DFT results

formula  symmetry  method  remark  average electron effective mass [m₀]
Mg4SnS3Se2  Imm2  HSE06  -  0.33
PtPdCa2H8  C2/m  AM05  doubtful  0.27
RhInLi2O4  P2/m  r²SCAN  -  0.98
Pb2Se3S  Pm  SG4  -  0.42
NaICl2  P6_3/mmc  SCAN+rVV10  -  0.61
ordered Cs2Se0.5Te0.5  R-3m  HLE16  -  0.43
Y3InCu4O8  R-3m  GGA-PBEsol  -  0.78
TiZrHfMg3N6  C2  r²SCAN  doubtful  0.42
Al3InAsSb3  Cm  PBEsol+D3(BJ)  -  0.08
ScGeNO2  Imma  GGA-PBEsol  -  0.93
AuSbO4  I-4  GGA-PBEsol  -  0.49
ZnCd4S4Se  R3m  r²SCAN  -  0.15
SnSc2ZnN4  I-4  r²SCAN  -  0.52
CuLiNaPS4  I-4  GGA-PBEsol  -  1.33
WNa2O2F4  C2/m  GGA-PBEsol  doubtful  5.76
AgSrAsO4  Cmcm  MS-B86bl  -  0.37